Simulation summary

Task: estimate the PET-OMat-S (machine-learned potential) result for monoclinic InAg3Sr2 (Cm, monoclinic).
Answer: Hill shear modulus 9.61 GPa, VRH Young's modulus 26.55 GPa, Poisson's ratio νH in the Hill approximation 0.382, isotropic aggregate VP 2.844 km/s, transverse acoustic velocity vT in polycrystalline form 1.244 km/s and Debye temperature (elastic) 138.8 K